| crystal | symmetry | system | functional | result | experiment |
|---|---|---|---|---|---|
| tetragonal Cr2B | - | (001) plane strained biaxially by -1% | r²SCAN | lattice constant a 5.057 Å; lattice constant c 4.278 Å; density 6.969 g/cm³; mean distance to the nearest neighbour 2.159 Å; shortest distance from B to its first shell of neighbours 2.139 Å; longest distance from B to its first shell of neighbours 2.169 Å | unstrained Cr2B (CuAl2 type, I4/mcm): a = 5.18, c = 4.32 Å, density 6.53 g/cm³ (theoretical (X-ray) density) |
| Sn2SeSO10 | C2 | at 6 GPa | HSE06 | lattice constant a 6.786 Å; lattice constant b 8.251 Å; lattice constant c 6.986 Å; density 4.725 g/cm³; mean distance to the nearest neighbour 1.648 Å; shortest distance from O to its first shell of neighbours 1.459 Å | - |
| Gd2MoO6 | I-42m | at 4 GPa | PBEsol | lattice constant a 4.053 Å; lattice constant c 15.44 Å; density 6.633 g/cm³; mean distance to the nearest neighbour 1.990 Å; shortest distance from Mo to its first shell of neighbours 1.762 Å; longest distance from Mo to its first shell of neighbours 1.762 Å | - |
| SnMoS2Se2 | #164 | - | rev-vdW-DF2 | lattice constant a 3.532 Å; lattice constant c 11.96 Å; density 5.612 g/cm³; mean distance to the nearest neighbour 2.571 Å | - |